Calculations on a (Si2Ga)≡N• dangling bond near the Si3N4/polar GaN interfaces (1.1 Å into the amorphous Si3N4 from interface 1, the Ga face, (0001), of GaN against Si3N4, total charge +1, reaction: N-H + H on an anion → bare N + H2) with r²SCAN (remark: one path at one site in one model; not checked against measurements) yield a relative IS energy (reference: neutral dangling bond alone + H2 gas + hole at E_v of GaN) of -2.65 eV.